DFT results

## SrCaMnTiO$_6$ (space group Pc, #7)
DFT (r2SCAN) results
mean atomic volume: 11.1 Å³ per atom

## LiLuO$_2$ (space group R$\bar{3}$m, #166)
DFT (r2SCAN) results
mean atomic volume: 11.6 Å³ per atom

## Mo$_7$C$_2$ (space group I4/mmm, #139)
DFT (r2SCAN) results
mean atomic volume: 13.6 Å³ per atom

## Sr$_2$MgAlN$_3$ (space group P4$_1$, #76)
DFT (r2SCAN) results
mean atomic volume: 14.9 Å³ per atom

## VSi$_2$O$_6$ (space group C2/c, #15)
hybrid DFT (HSE06) results
mean atomic volume: 11.3 Å³ per atom

## Sr2AuCdSnBi (space group P3m1)
r2SCAN+rVV10 results
mean atomic volume: 28.3 Å³ per atom

## Heusler Cu$_2$ZrAl (space group Fm$\bar{3}$m, #225)
DFT (r2SCAN) results
mean atomic volume: 14.9 Å³ per atom

## Bi$_3$NiO$_6$ (space group P$\bar{1}$, #2)
r2SCAN+U+rVV10 results
mean atomic volume: 14.7 Å³ per atom

## Fe$_3$CoIr$_2$ (space group Cmmm, #65)
DFT (r2SCAN) results
mean atomic volume: 12.9 Å³ per atom

## CaSc$_2$Si$_2$ (space group P4/mbm, #127)
DFT (r2SCAN) results
mean atomic volume: 21.6 Å³ per atom

## SrLa$_3$SbSe$_4$ (space group R3, #146)
DFT (r2SCAN) results
mean atomic volume: 29.5 Å³ per atom

## SrW$_5$Ge$_3$ (space group P$\bar{1}$, #2)
DFT (r2SCAN) results
mean atomic volume: 19.4 Å³ per atom

## Al$_7$C (space group P321, #150)
DFT (r2SCAN) results
mean atomic volume: 14.7 Å³ per atom

## La$_3$MoAs$_5$ (space group Pnma, #62)
r2SCAN+rVV10 results
mean atomic volume: 25.9 Å³ per atom

## Cu2TcF6 (space group P-31m)
DFT (r2SCAN) results
mean atomic volume: 12.2 Å³ per atom

## Ta$_2$SiO$_7$ (space group Cccm, #66)
r2SCAN+rVV10 results
mean atomic volume: 14.3 Å³ per atom